First-principles data

Sn₃Ge₇ [Imm2], neutral tin-site vacancy (site 3 of 3), supercell of 30 atoms / DFT (r2SCAN) / density of states within about 0.4 eV of the Fermi level: 0.242 states/eV per atom